First-principles data

compound & symmetry & method & total magnetic moment per atom [Bohr magnetons per atom] \\
\hline
Os$_2$CeB$_2$ & Fddd, #70 & DFT-r2SCAN & 0.09 \\
MnPtZn2 & Pmmn & DFT-r2SCAN & 0.00 \\
RbMnPuS3 & Cmcm & r²SCAN+rVV10 & 0.00 \\
Y4Co7Si6 & Im-3m & DFT-r2SCAN & 0.03 \\
PuAuTlTe$_3$ & Cmcm, #63 & r²SCAN+rVV10 & 0.00 \\
MnCo$_2$KCl$_8$ & R$\bar{3}$, #148 & r²SCAN+U+rVV10 & 0.17 \\
CoCa$_3$Sr & P2$_1$/m, #11 & DFT-r2SCAN & 0.00 \\
Pd$_2$Ni$_4$O$_9$ & P$\bar{3}$c1, #165 & r²SCAN+U & 0.40 \\